First-principles data

Bi<sub>2</sub>MgO<sub>6</sub> (space group P-31m, trigonal) by Boltzmann equation in r2SCAN => fraction of the phonon thermal conductivity carried by interband tunneling at 300 K (r2SCAN BTE) 4.04 %, anisotropy factor κ<sub>lat</sub>(max)/κ<sub>lat</sub>(min) at T = 300 K from the BTE with the r2SCAN meta-GGA 1.57, minimum principal component of κ<sub>ph</sub>(300 K) from the BTE at the r²SCAN level 4.93 W m⁻¹ K⁻¹, mean fractional phonon linewidth at T = 300 K from r²SCAN Boltzmann transport calculations 2.50 %, r²SCAN-calculated mean κ<sub>ph</sub> at 300 K 6.81 W m⁻¹ K⁻¹
Ba<sub>2</sub>ZnSb<sub>2</sub> (space group Ibam, orthorhombic) by Boltzmann equation in r2SCAN => fraction of the phonon thermal conductivity carried by interband tunneling at 300 K (r2SCAN BTE) 6.75 %, anisotropy factor κ<sub>lat</sub>(max)/κ<sub>lat</sub>(min) at T = 300 K from the BTE with the r2SCAN meta-GGA 1.41, lowest directional κ<sub>L</sub> at 300 K (r2SCAN) 1.20 W m⁻¹ K⁻¹, mean fractional phonon linewidth at T = 300 K from r²SCAN Boltzmann transport calculations 1.88 %, directionally averaged lattice thermal conductivity κ<sub>L</sub> at 300 K from the r2SCAN phonon BTE 1.45 W m⁻¹ K⁻¹
CaCoN (space group P4<sub>2</sub>/mmc, tetragonal) by Boltzmann equation in r2SCAN => fraction of the phonon thermal conductivity carried by interband tunneling at 300 K (r2SCAN BTE) 1.77 %, mean fractional phonon linewidth at T = 300 K from r²SCAN Boltzmann transport calculations 1.02 %
RuAsTe (space group P2<sub>1</sub>/c, monoclinic) by Boltzmann equation in r2SCAN => fraction of the phonon thermal conductivity carried by interband tunneling at 300 K (r2SCAN BTE) 0.46 %, anisotropy factor κ<sub>lat</sub>(max)/κ<sub>lat</sub>(min) at T = 300 K from the BTE with the r2SCAN meta-GGA 1.18, minimum principal component of κ<sub>ph</sub>(300 K) from the BTE at the r²SCAN level 20.12 W m⁻¹ K⁻¹, mean fractional phonon linewidth at T = 300 K from r²SCAN Boltzmann transport calculations 0.20 %, r²SCAN-calculated mean κ<sub>ph</sub> at 300 K 22.2 W m⁻¹ K⁻¹
ilmenite CdSnO3 (space group R-3) by Boltzmann equation in r2SCAN => fraction of the phonon thermal conductivity carried by interband tunneling at 300 K (r2SCAN BTE) 2.91 %, maximum-to-minimum directional phonon thermal conductivity ratio at 300 K from vdW-corrected r²SCAN 1.47, minimum over directions of the lattice thermal conductivity (LTC) at 300 K using r²SCAN with a dispersion correction 6.22 W m⁻¹ K⁻¹, mean phonon Γ/ω (r2SCAN+vdW, 300 K) 1.71 %, directionally averaged κ<sub>L</sub> at 300 K (r2SCAN, with vdW corrections for layers and chains) 8.18 W m⁻¹ K⁻¹
KSi<sub>3</sub>As<sub>3</sub> (space group Pbam, orthorhombic) by Boltzmann equation in r2SCAN => fraction of the phonon thermal conductivity carried by interband tunneling at 300 K (r2SCAN BTE) 4.92 %, anisotropy factor κ<sub>lat</sub>(max)/κ<sub>lat</sub>(min) at T = 300 K from the BTE with the r2SCAN meta-GGA 11.05, minimum principal component of κ<sub>ph</sub>(300 K) from the BTE at the r²SCAN level 0.54 W m⁻¹ K⁻¹, mean fractional phonon linewidth at T = 300 K from r²SCAN Boltzmann transport calculations 1.57 %, r²SCAN-calculated mean κ<sub>ph</sub> at 300 K 2.6 W m⁻¹ K⁻¹
AcSiSe<sub>3</sub> (space group P2<sub>1</sub>/c, monoclinic) by Boltzmann equation in r2SCAN => fraction of the phonon thermal conductivity carried by interband tunneling at 300 K (r2SCAN BTE) 8.67 %, anisotropy factor κ<sub>lat</sub>(max)/κ<sub>lat</sub>(min) at T = 300 K from the BTE with the r2SCAN meta-GGA 1.31, lowest directional κ<sub>L</sub> at 300 K (r2SCAN) 1.12 W m⁻¹ K⁻¹, mean fractional phonon linewidth at T = 300 K from r²SCAN Boltzmann transport calculations 1.73 %, directionally averaged lattice thermal conductivity κ<sub>L</sub> at 300 K from the r2SCAN phonon BTE 1.35 W m⁻¹ K⁻¹
cubic BAs (space group F-43m) by Boltzmann equation in r2SCAN => fraction of the phonon thermal conductivity carried by interband tunneling at 300 K (r2SCAN BTE) 0.04 %, anisotropy factor κ<sub>lat</sub>(max)/κ<sub>lat</sub>(min) at T = 300 K from the BTE with the r2SCAN meta-GGA 1.00, minimum principal component of κ<sub>ph</sub>(300 K) from the BTE at the r²SCAN level 1408.43 W m⁻¹ K⁻¹, mean fractional phonon linewidth at T = 300 K from r²SCAN Boltzmann transport calculations 0.03 %, directionally averaged lattice thermal conductivity κ<sub>L</sub> at 300 K from the r2SCAN phonon BTE 1408.43 W m⁻¹ K⁻¹; vs lab value: thermal conductivity = 1260 W/(m K) (zincblende, single crystal, 298 K, isotopically pure 10B, highest of many spots, time-domain thermoreflectance)
columbite CaNb<sub>2</sub>O<sub>6</sub> by Boltzmann equation in r2SCAN => fraction of the phonon thermal conductivity carried by interband tunneling at 300 K (r2SCAN BTE) 14.00 %, anisotropy factor κ<sub>lat</sub>(max)/κ<sub>lat</sub>(min) at T = 300 K from the BTE with the r2SCAN meta-GGA 1.93, minimum principal component of κ<sub>ph</sub>(300 K) from the BTE at the r²SCAN level 2.98 W m⁻¹ K⁻¹, mean fractional phonon linewidth at T = 300 K from r²SCAN Boltzmann transport calculations 2.00 %, directionally averaged lattice thermal conductivity κ<sub>L</sub> at 300 K from the r2SCAN phonon BTE 3.96 W m⁻¹ K⁻¹
Nd<sub>2</sub>Te<sub>4</sub>O<sub>11</sub> (space group C2/c, monoclinic) by Boltzmann equation in r2SCAN => fraction of the phonon thermal conductivity carried by interband tunneling at 300 K (r2SCAN BTE) 20.12 %, lattice thermal conductivity anisotropy κ<sub>max</sub>/κ<sub>min</sub> at 300 K (r2SCAN) 2.55, lowest directional κ<sub>L</sub> at 300 K (r2SCAN) 1.15 W m⁻¹ K⁻¹, mean relative phonon linewidth at 300 K (r2SCAN) 2.7 %, directionally averaged lattice thermal conductivity κ<sub>L</sub> at 300 K from the r2SCAN phonon BTE 2.04 W m⁻¹ K⁻¹
chalcopyrite CuGaTe<sub>2</sub> by Boltzmann equation in r2SCAN+rVV10 => fraction of the phonon thermal conductivity carried by interband tunneling at 300 K (r2SCAN BTE) 1.21 %, anisotropy factor κ<sub>lat</sub>(max)/κ<sub>lat</sub>(min) at T = 300 K from the BTE with the r2SCAN meta-GGA 1.00, minimum principal component of κ<sub>ph</sub>(300 K) from the BTE at the r²SCAN level 13.14 W m⁻¹ K⁻¹, mean fractional phonon linewidth at T = 300 K from r²SCAN Boltzmann transport calculations 1.00 %, average κ<sub>lat</sub> (r2SCAN+vdW, 300 K) 13.1 W m⁻¹ K⁻¹; vs lab value: thermal conductivity = 0.064 W/(cm K) (chalcopyrite)
SrNd<sub>4</sub>Si<sub>3</sub>O<sub>13</sub> (space group P6<sub>3</sub>, hexagonal) by Boltzmann equation in r2SCAN => fraction of the phonon thermal conductivity carried by interband tunneling at 300 K (r2SCAN BTE) 28.63 %, anisotropy factor κ<sub>lat</sub>(max)/κ<sub>lat</sub>(min) at T = 300 K from the BTE with the r2SCAN meta-GGA 1.11, minimum principal component of κ<sub>ph</sub>(300 K) from the BTE at the r²SCAN level 1.72 W m⁻¹ K⁻¹, mean fractional phonon linewidth at T = 300 K from r²SCAN Boltzmann transport calculations 3.46 %, r²SCAN-calculated mean κ<sub>ph</sub> at 300 K 1.78 W m⁻¹ K⁻¹